DFT results

With harmonic transition-state theory on optB88-vdW//rev-vdW-DF2, we obtain for the reaction Al(CH3)3F* + MoF4* → Al(CH3)2F* + Mo(CH3)F4* on Mo(110) (remark: the same calculation in rev-vdW-DF2 missed its lab check on barriers) a 200 °C forward rate constant per site at unit coverages, log10(k/s⁻¹) of 1.2, a 300 °C forward rate constant per site at unit coverages, log10(k/s⁻¹) of 3.2 and a 400 °C forward rate constant per site at unit coverages, log10(k/s⁻¹) of 4.5. Calculations on the dissociation of adsorbed cyclo[C(CH₂CH₃)(SiI₂)CHCHCHCH] into adsorbed EtCp and SiI₂ on the Si-terminated IrSi(011) surface (lattice parameters b < a < c) with harmonic transition-state theory on optB88-vdW//rev-vdW-DF2 (remark: the same calculation in rev-vdW-DF2 missed its lab check on barriers; a lower path, on which other bonds change too, may exist) yield a log10 of the forward rate constant in s⁻¹ at 200 °C of 3.6, a log10 of the forward rate constant in s⁻¹ at 300 °C of 5.4, a log10 of the forward rate constant in s⁻¹ at 400 °C of 6.7 and a log10(k_rev/s⁻¹) at 300 °C, per site at unit coverages of 4.7. With harmonic transition-state theory on rev-vdW-DF2, we obtain for Mo(NH₂)Cl₃* rearrangement to Mo(HCl)(NH)Cl₂* over Mo/N-terminated β-Mo₂N(001) (remark: this method missed its lab check on barriers) a log10 of the forward rate constant in s⁻¹ at 200 °C of -13.9, a log10 of the forward rate constant in s⁻¹ at 300 °C of -9.0, a log10 of the forward rate constant in s⁻¹ at 400 °C of -5.5 and a log10 of the reverse rate coefficient in s⁻¹ at 300 °C of 8.8. Calculations on the reaction AlHI* → AlI* + H* on Al-terminated γ-TiAl(110) with harmonic transition-state theory on rev-vdW-DF2 (remark: this method missed its lab check on barriers; no saddle, as the path falls straight to the products) yield a log10 of the forward rate constant in s⁻¹ at 200 °C of 12.1, a log10 of the forward rate constant in s⁻¹ at 300 °C of 12.2, a log10 of the forward rate constant in s⁻¹ at 400 °C of 12.3 and a log10(k_rev/s⁻¹) at 300 °C, per site at unit coverages of 7.5. Calculations on the reaction CH3CH(CH3)OH* → CH3C(CH3)OH* + H* on Ru(0001) precovered with 1.9 (EtCp) per nm² (1.59 nm² cell) with harmonic transition-state theory on rev-vdW-DF2 (remark: this method missed its lab check on clean surfaces' barriers; may be too fast, as any rise to the separated fragments isn't counted) yield a log10 of the forward rate constant in s⁻¹ at 200 °C of 2.4, a log10 of the forward rate constant in s⁻¹ at 300 °C of 4.1 and a log10 of the forward rate constant in s⁻¹ at 400 °C of 5.3. Calculations on the step in which adsorbed TaF₅ and adsorbed SiI₃ react to give adsorbed TaF₄ and adsorbed SiFI₃ on Si-terminated TaSi₂(101̄2) with harmonic transition-state theory on rev-vdW-DF2 (remark: this method missed its lab check on barriers; further bonds break past the saddle) yield a 200 °C forward rate constant per site at unit coverages, log10(k/s⁻¹) of 4.7, a 300 °C forward rate constant per site at unit coverages, log10(k/s⁻¹) of 6.0, a 400 °C forward rate constant per site at unit coverages, log10(k/s⁻¹) of 7.0 and a log10(k_rev/s⁻¹) at 300 °C, per site at unit coverages of 11.8. With harmonic transition-state theory on r2SCAN+rVV10//rev-vdW-DF2, we obtain for the reaction Pt(CH3)(Cp)* → Pt(CH3)* + (Cp)* on Si-terminated PtSi(011) (axes b < a < c) (remark: the same calculation in rev-vdW-DF2 missed its lab check on barriers; the surface itself rearranges) a log10 of the forward rate constant in s⁻¹ at 200 °C of 9.1, a log10 of the forward rate constant in s⁻¹ at 300 °C of 10.0 and a log10 of the forward rate constant in s⁻¹ at 400 °C of 10.7. Calculations on the elementary step HI* + O* → OH* + I* on Mo₃Si(110) with Si termination with harmonic transition-state theory on optB88-vdW//rev-vdW-DF2 (remark: the same calculation in rev-vdW-DF2 missed its lab check on barriers) yield a 200 °C forward rate constant per site at unit coverages, log10(k/s⁻¹) of 12.8, a 300 °C forward rate constant per site at unit coverages, log10(k/s⁻¹) of 12.7, a 400 °C forward rate constant per site at unit coverages, log10(k/s⁻¹) of 12.7 and a log10(k_rev/s⁻¹) at 300 °C, per site at unit coverages of 4.2. Calculations on CHCHCC* → C₂H₂* + C2* on Al/Rh-terminated RhAl(110) with harmonic transition-state theory on RPBE//rev-vdW-DF2 yield a log10 of the forward rate constant in s⁻¹ at 200 °C of -3.8, a log10 of the forward rate constant in s⁻¹ at 300 °C of -1.0, a log10 of the forward rate constant in s⁻¹ at 400 °C of 1.1 and a log10(k_rev/s⁻¹) at 300 °C, per site at unit coverages of -0.2. With harmonic transition-state theory on RPBE//rev-vdW-DF2, we obtain for the step in which adsorbed Al(C₂H₅)₂ and adsorbed TiF₄ react to give adsorbed Al(C₂H₅)₂F and adsorbed TiF₃ on Al-terminated Al₃Ti(110) (remark: further bonds break past the saddle) a 200 °C forward rate constant per site at unit coverages, log10(k/s⁻¹) of 4.9, a 300 °C forward rate constant per site at unit coverages, log10(k/s⁻¹) of 6.2, a 400 °C forward rate constant per site at unit coverages, log10(k/s⁻¹) of 7.1 and a log10(k_rev/s⁻¹) at 300 °C, per site at unit coverages of 10.8. Calculations on Al(CH₃)₃Cl* + WCl₄* → Al(CH₃)₂Cl* + W(CH₃)Cl₄* on W(110) with harmonic transition-state theory on rev-vdW-DF2 (remark: this method missed its lab check on barriers; a bond is so stretched that an adsorbate may be little more than its pieces; the barrier may be far too high, as the path may not begin at the reactant's lowest pose; the path may not begin at the reactant's pose; only an estimate, as no saddle converged) yield a 200 °C forward rate constant per site at unit coverages, log10(k/s⁻¹) of -4.7, a 300 °C forward rate constant per site at unit coverages, log10(k/s⁻¹) of -1.4 and a 400 °C forward rate constant per site at unit coverages, log10(k/s⁻¹) of 0.9. Calculations on *C₂H₅ → *CH₃ + *CH₂ on the Si-terminated (112) facet of tetragonal-phase MoSi₂ with harmonic transition-state theory on r2SCAN+rVV10//rev-vdW-DF2 (remark: the same calculation in rev-vdW-DF2 missed its lab check on barriers) yield a log10 of the forward rate constant in s⁻¹ at 200 °C of -14.2, a log10 of the forward rate constant in s⁻¹ at 300 °C of -9.5, a log10 of the forward rate constant in s⁻¹ at 400 °C of -6.2 and a log10(k_rev/s⁻¹) at 300 °C, per site at unit coverages of -10.9. Calculations on the reaction cyclo[CCHCH2CHCHCHCH2CH]* + O* → cyclo[CCCH2CHCHCHCH2CH]* + OH* on Rh(111) with harmonic transition-state theory on RPBE//rev-vdW-DF2 yield a 200 °C forward rate constant per site at unit coverages, log10(k/s⁻¹) of 0.1, a 300 °C forward rate constant per site at unit coverages, log10(k/s⁻¹) of 2.5, a 400 °C forward rate constant per site at unit coverages, log10(k/s⁻¹) of 4.1 and a log10(k_rev/s⁻¹) at 300 °C, per site at unit coverages of 3.8. Calculations on CHNH_ads → HCN_ads + H_ads on aluminum-terminated theta-phase CuAl₂(001) with harmonic transition-state theory on optB88-vdW//rev-vdW-DF2 (remark: the same calculation in rev-vdW-DF2 missed its lab check on barriers) yield a log10 of the forward rate constant in s⁻¹ at 200 °C of -2.0, a log10 of the forward rate constant in s⁻¹ at 300 °C of 0.7 and a log10 of the forward rate constant in s⁻¹ at 400 °C of 2.5. Calculations on CH₃I* dissociation to CH₃* + I* at the (111) surface of copper with harmonic transition-state theory on rev-vdW-DF2 (remark: this method missed its lab check on barriers) yield a log10 of the forward rate constant in s⁻¹ at 200 °C of 6.3, a log10 of the forward rate constant in s⁻¹ at 300 °C of 7.4, a log10 of the forward rate constant in s⁻¹ at 400 °C of 8.2, a log10(k_rev/s⁻¹) at 300 °C, per site at unit coverages of -0.6 and a log10 of the fraction of gas-phase collisions with the surface that lead to reaction at 300 °C of -2.6. Calculations on the reaction Co(tmeda)* → Co* + tmeda* on Co(0001) (tmeda: tetramethylethylenediamine) with harmonic transition-state theory on optB88-vdW//rev-vdW-DF2 (remark: the same calculation in rev-vdW-DF2 missed its lab check on barriers) yield a log10 of the forward rate constant in s⁻¹ at 200 °C of -1.8, a log10 of the forward rate constant in s⁻¹ at 300 °C of 0.8, a log10 of the forward rate constant in s⁻¹ at 400 °C of 2.6 and a log10(k_rev/s⁻¹) at 300 °C, per site at unit coverages of 8.6.